First-principles data

compound, space group, system, method, result
HoPdGa (001), Pnma, "outermost layer Ho, subsurface Pd", r2SCAN meta-GGA, out-of-plane displacement of outer holmium atoms (positive away from the slab centre) -0.26 Å
Heusler Pd2HfAl (110), Fm-3m, "outermost layer Pd2HfAl, subsurface Pd2HfAl", r2SCAN meta-GGA, out-of-plane displacement of outer palladium atoms (positive away from the slab centre) -0.10 Å; out-of-plane displacement of outer hafnium atoms (positive away from the slab centre) 0.08 Å; out-of-plane displacement of outer aluminum atoms (positive away from the slab centre) -0.06 Å
KSrNb2O6F (001), Immm, "outermost layer K, subsurface 2 O", r2SCAN meta-GGA, out-of-plane displacement of outer potassium atoms (positive away from the slab centre) -0.38 Å
Nd2(C2O4)3·6H2O (001), P-1, "outermost layer H, subsurface CO", r2SCAN+rVV10, out-of-plane displacement of outer hydrogen atoms (positive away from the slab centre) -1.66 Å
FeCo2Al3 (100), P4/mmm, "outermost layer a half-occupied layer of Al, subsurface FeCo2", r2SCAN meta-GGA, out-of-plane displacement of outer aluminum atoms (positive away from the slab centre) -0.12 Å
La2Rh3Sn5 (010), Ibam, "outermost layer Sn, subsurface LaRh", r2SCAN meta-GGA, out-of-plane displacement of outer tin atoms (positive away from the slab centre) -0.33 Å
SmMnSi2 (150), Cmcm, "outermost layer Mn, subsurface 2 Si", r2SCAN meta-GGA, out-of-plane displacement of outer manganese atoms (positive away from the slab centre) -0.16 Å
α-NiMoO4 (11-1), C2/m, "outermost layer 2 O, subsurface O", r2SCAN+U, out-of-plane displacement of outer oxygen atoms (positive away from the slab centre) -0.07 Å
TaCrP, Pnma, "(001) surface, ending in Cr over P", r2SCAN meta-GGA, out-of-plane displacement of outer chromium atoms (positive away from the slab centre) 0.11 Å
CaTaRh2, P4/mmm, "(001) surface, ending in half a plane of Ca over Rh", r2SCAN meta-GGA, out-of-plane displacement of outer calcium atoms (positive away from the slab centre) -0.29 Å
cubic perovskite PbTiO3 (210), -, "outermost layer a half-occupied layer of PbO, subsurface TiO2", r2SCAN meta-GGA, out-of-plane displacement of outer lead atoms (positive away from the slab centre) -0.17 Å; out-of-plane displacement of outer oxygen atoms (positive away from the slab centre) -0.13 Å
RbCdZrF7 (110), Cmcm, "outermost layer a half-occupied layer of Rb, subsurface F", r2SCAN meta-GGA, out-of-plane displacement of outer rubidium atoms (positive away from the slab centre) -0.31 Å
Ca2Cu (100), Pnma, "outermost layer a half-occupied layer of Ca, subsurface a half-occupied layer of Ca and Cu", r2SCAN+rVV10, out-of-plane displacement of outer calcium atoms (positive away from the slab centre) -0.19 Å
Ag3PdF8 (01-12), R-3m, "outermost layer a half-occupied layer of Ag, subsurface F", r2SCAN meta-GGA, out-of-plane displacement of outer silver atoms (positive away from the slab centre) -0.23 Å
Ba4InP4 (110), P4_2/nmc, "outermost layer 2 Ba, subsurface 2 P", r2SCAN+rVV10, out-of-plane displacement of outer barium atoms (positive away from the slab centre) -0.05 Å
NbPtSi (001), Pnma, "outermost layer Nb, subsurface Si", r2SCAN meta-GGA, out-of-plane displacement of outer niobium atoms (positive away from the slab centre) -0.18 Å
PdSb2, Pa-3, "(110) surface, ending in half a plane of Sb over PdSb", r2SCAN meta-GGA, out-of-plane displacement of outer antimony atoms (positive away from the slab centre) -0.85 Å
HfAu2 (101), I4/mmm, "outermost layer Au, subsurface Hf", r2SCAN meta-GGA, out-of-plane displacement of outer gold atoms (positive away from the slab centre) -0.02 Å
YRu3Si2, P6/mmm, "(0001) surface, ending in half a plane of YSi2 over 3 Ru", r2SCAN meta-GGA, out-of-plane displacement of outer yttrium atoms (positive away from the slab centre) -0.32 Å; out-of-plane displacement of outer silicon atoms (positive away from the slab centre) -0.08 Å
Y3Mg3PtZn2 (10-10), P-62m, "outermost layer Y, subsurface Zn", r2SCAN meta-GGA, out-of-plane displacement of outer yttrium atoms (positive away from the slab centre) -0.16 Å
Rb2B12H12 (110), Fm-3, "outermost layer H (out of B2H3), subsurface 2 H, B, B2H2 (out of B2H3) and B2H", r2SCAN meta-GGA, out-of-plane displacement of outer hydrogen atoms (positive away from the slab centre) -0.05 Å
HgGa4Sb4Te (11-20), R3m, "outermost layer HgGa4Sb4Te, subsurface HgGa4Sb4Te", r2SCAN+rVV10, out-of-plane displacement of outer antimony atoms (positive away from the slab centre) 0.23 Å; out-of-plane displacement of outer gallium atoms (positive away from the slab centre) -0.55 Å; out-of-plane displacement of outer tellurium atoms (positive away from the slab centre) 0.52 Å; out-of-plane displacement of outer mercury atoms (positive away from the slab centre) -0.31 Å
Zr10Al6O (0001), P-31m, "outermost layer a half-occupied layer of Zr2O, subsurface Zr3Al3", r2SCAN meta-GGA, out-of-plane displacement of outer zirconium atoms (positive away from the slab centre) 0.02 Å; out-of-plane displacement of outer oxygen atoms (positive away from the slab centre) -0.72 Å
tavorite V(PO4)F (11-1), -, "outermost layer a half-occupied layer of O, subsurface P, a half-occupied layer of O and 2 O", r2SCAN+U, out-of-plane displacement of outer oxygen atoms (positive away from the slab centre) 0.03 Å